adsorbate-free Rh (111) facet, surface Rh atom (bonded to 9 Rh, and to S of the adsorbate; 0.1 Å above the adsorbate-free surface's top heavy atom; one of 2 alike) beside reacted BuSH (split into C4H9S (on Rh) and H (on Rh)), coverage 1.01 per nm²; r2SCAN ΔSCF on r2SCAN+rVV10 geometries (remark: its lab check passed, but had no case like this; other products may be lower); binding energy E_b of the rhodium 3d5/2 level with respect to the Fermi energy after calibration to one experimental line 307.03 eV; Rh 3d5/2 relative binding energy (substrate line set to zero) -0.19 eV; initial-state Rh 3d5/2 chemical shift referenced to the substrate signal -0.32 eV; final-state contribution to the Rh 3d5/2 core-level shift relative to the substrate peak 0.13 eV